Calculated properties

CO2 [P42/mnm], at 4 GPa by HSE06+D3 → frequency of the lowest Γ-point optical mode (negative values denote imaginary frequencies) 134.1 cm⁻¹
ScZr2 [I4/mmm] by MACE-MPA-0 (machine-learned potential) → frequency of the lowest Γ-point optical mode (negative values denote imaginary frequencies) 90.79 cm⁻¹
dihafnium sulfide (Hf2S) [P63/mmc], +1.2% uniaxial strain parallel to [11-20] by optPBE-vdW → frequency of the lowest Γ-point optical mode (negative values denote imaginary frequencies) 75.20 cm⁻¹
CdSnAs2 [P-4m2], +2.4% biaxial strain in the (001) plane by r2SCAN → frequency of the lowest Γ-point optical mode (negative values denote imaginary frequencies) 48.27 cm⁻¹, average lattice thermal conductivity at 300 K 11.12 W/m-K, phonon thermal conductivity perpendicular to the c-axis at 300 K 11.96 W/m-K, κ_ph ∥ c at 300 K 9.433 W/m-K, mean phonon thermal conductivity κ_ph at 300 K, excluding phonon-isotope scattering 11.42 W/m-K; vs experiment: unstrained CdSnAs2 (I-42d): thermal conductivity = 4 W/(m K) (298 K)
V2NiSi2 [Immm], fixed Nb2NiSi2 cell by r2SCAN → frequency of the lowest Γ-point optical mode (negative values denote imaginary frequencies) 66.88 cm⁻¹
Ga3AlAs3N [Pmm2] by PBEsol → frequency of the lowest Γ-point optical mode (negative values denote imaginary frequencies) 66.67 cm⁻¹
TiAu2 [I4/mmm], +1.6% uniaxial strain parallel to [100] by PBEsol → frequency of the lowest Γ-point optical mode (negative values denote imaginary frequencies) 118.5 cm⁻¹
SrSnV2O8 [P-3m1], (11-20) biaxial strain, ε = -1.5% by PBEsol → frequency of the lowest Γ-point optical mode (negative values denote imaginary frequencies) -59.65 cm⁻¹, average ε_∞ 3.716, direction-averaged n(0) 1.928
InGa6As5Sb2 [Imm2], under 4.5 GPa pressure by PET-OMat-S (machine-learned potential) → frequency of the lowest Γ-point optical mode (negative values denote imaginary frequencies) 23.17 cm⁻¹
Al2BAs2Sb [Imm2] by PBEsol → frequency of the lowest Γ-point optical mode (negative values denote imaginary frequencies) 90.80 cm⁻¹, average ε_∞ 11.39, average lattice thermal conductivity at 300 K 51.32 W/m-K, mean phonon thermal conductivity κ_ph at 300 K, excluding phonon-isotope scattering 52.46 W/m-K, direction-averaged n(0) 3.375
Sr2Zn2Al [Immm] by HSE12s → frequency of the lowest Γ-point optical mode (negative values denote imaginary frequencies) 81.46 cm⁻¹
Na2CuAsS4 [I-42m] by PBEsol → frequency of the lowest Γ-point optical mode (negative values denote imaginary frequencies) 72.81 cm⁻¹